First-principles data

Task: estimate the DFT-HSE06 result for the C–H complex (C$_{\mathrm{i}}$–H$_{\mathrm{i}}$) in 4H-SiC (P6$_{3}$mc) (in its lowest form at each charge) (remark: not checked against measurements).
Answer: ΔE$_{form}$ at ε$_{vol}$ = -1.5% (hydrostatic), q = +1, E$_{F}$ at VBM 291 meV, ΔE$_{form}$ at ε$_{vol}$ = +1.5% (hydrostatic), q = +1, E$_{F}$ at VBM -282 meV, change in defect formation energy at -2% biaxial strain in the (001) plane for charge state +1, with the Fermi level at the VBM 783 meV, change in defect formation energy at +2% biaxial strain in the (001) plane for charge state +1, with the Fermi level at the VBM -563 meV, E$_{form}$(ε = -1%) − E$_{form}$(ε = 0), uniaxial σ ∥ [100], q = +1, E$_{F}$ = E$_{V}$, lowest-energy orientation 138 meV and E$_{form}$(ε = +1%) − E$_{form}$(ε = 0), uniaxial σ ∥ [100], q = +1, E$_{F}$ = E$_{V}$, lowest-energy orientation -136 meV

Q: What does DFT-HSE06 give for substitutional C on the O site in monoclinic HfO$_{2}$ (P2$_{1}$/c) (in its lowest form at each charge) (remark: not checked against measurements)?
A: The ΔE$_{form}$ at ε$_{vol}$ = -1.5% (hydrostatic), q = -2, E$_{F}$ at VBM is 180 meV, the ΔE$_{form}$ at ε$_{vol}$ = +1.5% (hydrostatic), q = -2, E$_{F}$ at VBM is -136 meV, the change in defect formation energy at -2% biaxial strain in the (001) plane for charge state -2, with the Fermi level at the VBM is 387 meV, the change in defect formation energy at +2% biaxial strain in the (001) plane for charge state -2, with the Fermi level at the VBM is -280 meV, the change in defect formation energy at -1% strain under uniaxial stress along [100], charge state -2, Fermi level at the VBM is 133 meV and the change in defect formation energy at +1% strain under uniaxial stress along [100], charge state -2, Fermi level at the VBM is -126 meV.

Task: estimate the DFT-HSE06 result for As on N's site next to interstitial H in wurtzite GaN (P63mc) (in its lowest form at each charge) (remark: not checked against measurements).
Answer: ΔE$_{form}$ at ε$_{vol}$ = -1.5% (hydrostatic), q = +1, E$_{F}$ at VBM 416 meV, ΔE$_{form}$ at ε$_{vol}$ = +1.5% (hydrostatic), q = +1, E$_{F}$ at VBM -413 meV, change in defect formation energy at -2% biaxial strain in the (001) plane for charge state +1, with the Fermi level at the VBM 1034 meV, change in defect formation energy at +2% biaxial strain in the (001) plane for charge state +1, with the Fermi level at the VBM -920 meV, E$_{form}$(ε = -1%) − E$_{form}$(ε = 0), uniaxial σ ∥ [100], q = +1, E$_{F}$ = E$_{V}$, lowest-energy orientation 187 meV and E$_{form}$(ε = +1%) − E$_{form}$(ε = 0), uniaxial σ ∥ [100], q = +1, E$_{F}$ = E$_{V}$, lowest-energy orientation -164 meV